r²SCAN predicts that antipolar orthorhombic (Pbca) ZrO2 with Gd on 12.5% of the cation sites and compensating vacancies on 3.12% of the O sites (stress-free, one quasi-random Zr28Gd4O62 cell) (remark: not checked against measurements) has a shortest pseudocubic lattice parameter of 5.104 Å, an intermediate axis length of the pseudocubic unit cell of 5.167 Å and a longest pseudocubic lattice parameter of 5.295 Å.
r²SCAN gives Sc-doped m-HfO₂ (space group P21/c), 6.25 cat.% Sc, with 1.56% compensating and 3.12% uncompensated vacancies on the O sites (no applied stress, one SQS realization with cell contents Hf₃₀Sc₂O₆₁) (remark: not checked against measurements) a shortest pseudocubic lattice parameter of 5.114 Å, an intermediate axis length of the pseudocubic unit cell of 5.172 Å and a longest pseudocubic lattice parameter of 5.278 Å.
r2SCAN+rVV10 predicts that monoclinic (P21/c) HfO2 with Sn on 3.12% of the cation sites (stress-free, one quasi-random Hf31SnO64 cell) (remark: not checked against measurements) has a shortest pseudocubic lattice parameter of 5.091 Å, an intermediate axis length of the pseudocubic unit cell of 5.180 Å and a longest pseudocubic lattice parameter of 5.264 Å.
r2SCAN+rVV10 predicts that the tetragonal (P42/nmc) phase of HfO₂ doped with Y on 6.25% of cation sites, with 1.56% of the O sites vacant for charge compensation (-3% biaxial strain relative to the polar phase's (001) plane, lowest-energy orientation for this phase, one Hf₃₀Y₂O₆₃ SQS cell) (remark: not checked against measurements) has a shortest pseudocubic lattice parameter of 4.883 Å, an intermediate axis length of the pseudocubic unit cell of 5.087 Å and a longest pseudocubic lattice parameter of 5.205 Å.
GGA-PBEsol predicts that the tetragonal (P42/nmc) phase of ZrO₂ doped with Mg on 3.12% of cation sites, with 1.56% of the O sites vacant for charge compensation (-1% biaxial strain relative to the polar phase's (111) plane, lowest-energy orientation for this phase, one Zr₃₁MgO₆₃ SQS cell) (remark: not checked against measurements) has a shortest pseudocubic lattice parameter of 5.059 Å, an intermediate axis length of the pseudocubic unit cell of 5.060 Å and a longest pseudocubic lattice parameter of 5.166 Å.
LDA predicts that tetragonal (P42/nmc) Hf0.5Zr0.5O2 with Ce on 6.25% of the cation sites (clamped to the polar phase's (111) plane at -2% biaxial strain, in its own lowest orientation, one quasi-random Hf15Zr15Ce2O64 cell) (remark: not checked against measurements; the tetragonal cell is distorted, and is tetragonal only on average) has a shortest pseudocubic lattice parameter of 5.078 Å, an intermediate axis length of the pseudocubic unit cell of 5.084 Å and a longest pseudocubic lattice parameter of 5.206 Å.
GGA-PBEsol gives monoclinic (P21/c) Hf0.5Zr0.5O2 with Ba on 9.38% of the cation sites and compensating vacancies on 4.69% of the O sites (stress-free, one quasi-random Zr15Hf14Ba3O61 cell) (remark: not checked against measurements) a shortest pseudocubic lattice parameter of 5.158 Å, an intermediate axis length of the pseudocubic unit cell of 5.255 Å and a longest pseudocubic lattice parameter of 5.315 Å.
r2SCAN+rVV10 gives tetragonal (P42/nmc) Hf0.5Zr0.5O2 with La on 6.25% of the cation sites and compensating vacancies on 1.56% of the O sites (clamped to the polar phase's (111) plane at +1% biaxial strain, in its own lowest orientation, one quasi-random Hf15Zr15La2O63 cell) (remark: not checked against measurements; the tetragonal cell is distorted, and is tetragonal only on average) a shortest pseudocubic lattice parameter of 5.115 Å, an intermediate axis length of the pseudocubic unit cell of 5.137 Å and a longest pseudocubic lattice parameter of 5.236 Å.